| compound | space group | case | theory | remark | result |
|---|---|---|---|---|---|
| MgCu2O3 | Pmmn | (010) surface, 14.0 Å film | LDA+U | doubtful: it includes the strain energy of another functional's geometry | γ_surf 1.71 J/m^2 |
| AsS₂ | P3̄m1 | - | HSE06+D3(BJ) | - | density of states N(E) averaged over approximately E_F ± 0.4 eV 0.363 states/eV per atom |
| LuPtSn | P31m | neutral Lu-site vacancy, 27-atom simulation cell, with respect to the elemental phases | r²SCAN | - | formation enthalpy 3.49 eV |
| Ba3Zn2Sn2 | C2/m | - | r²SCAN | - | density of states N(E) averaged over approximately E_F ± 0.4 eV 0.559 states/eV per atom |
| GeSbTe | Pnna | 2D sheet, 2 layers thick | rev-vdW-DF2 | - | theoretical band gap 0.73 eV |
| TiAlNb₂C₄ | C2/m | - | r²SCAN | - | theoretical band gap 0.00 eV |
| Ti₃Mo | Fm3̄m | - | PBEsol | - | volume per atom 16.0 Å³/atom |
| ScNiAlN | P4/nmm | - | r²SCAN | - | lattice parameter a 3.345 Å; lattice parameter c 9.156 Å; ρ 4.688 g cm⁻³; ⟨d_NN⟩ 2.057 Å; shortest interatomic distance d_min 1.887 Å |
| Ba₂SrSn₂Sb₄ | C2/m | - | LDA | - | density of states N(E) averaged over approximately E_F ± 0.4 eV 0.284 states/eV per atom |
| aluminum tetraoxycarbide | Cmc2₁ | Pb-for-Al substitution (site 3 of 3), dopant: Pb, 3.12% | optB88-vdW | - | total magnetic moment per cell 1 μ_B; largest on-site spin moment 0.257 μ_B |
| CaMn4Ge6 | I-42m | (001) surface, 4.4 Å film | HSEsol | doubtful: it includes the strain energy of another functional's geometry | γ_surf 0.89 J/m^2 |
| Zn₆SSe₅ | R3 | Ga-for-Zn substitution (site 4 of 4), on 1 of 24 sublattice sites | r²SCAN | doubtful: the moment doesn't fit the electron count, so bands are partly filled on this k-mesh | total magnetic moment per cell 0.750 μ_B; largest on-site spin moment 0.201 μ_B |
| VMoRu | P4/nmm | (101) surface plane, 11.5 Å thick | PBEsol | - | γ_surf 3.26 J/m^2 |
| TlHgCl₃ | Pnma | - | r²SCAN | - | volume per atom 28.5 Å³/atom |
| SiSn | I213 | (001) surface, 3.6 Å film, hydrogen-capped | LDA | - | ionization energy 4.79 eV |
| Cd3Zn2Se5 | Cm | - | Stillinger-Weber (force field) | - | bulk modulus B_0 59 GPa |